r²SCAN+U gives trigonal UGaNaCl6 in P-31c an electron mass (in the ab plane) of 30 m_e and an electron mass (along c) of 25 m_e. r²SCAN+U gives tetragonal CrInMgO4 in P4_122 a mean Bader charge (Mg) of 1.75 e, a mean Bader charge (In) of 1.93 e, a mean Bader charge (Cr) of 1.86 e and a mean Bader charge (O) of -1.38 e.